Calculated properties

At the PBEsol level, MgScGaO$_{4}$ in R3m (+3% (0001) biaxial strain) shows a volume of 11.6 Å³ per atom.

At the PET-OMAD-S (machine-learned potential) level, YSc$_{2}$Al$_{2}$N$_{5}$ in R3m (R3m-ordered, unlike-pair fraction 30%) shows an energy of formation of -1.63 eV per atom.